DFT-r2SCAN gives hydrogen interstitial (H_i) in a-InGaZnO4 quenched at a rate of 3 K/ps (168-atom supercell, sample 3, E_F at the CBM, referenced to ½H2) (remark: a learned potential made the glass; not checked against measurements; the trap may ionise in a larger cell) a formation energy of the charge -1 defect at its most stable site as an OH group with two electrons trapped alongside of 0.58 eV.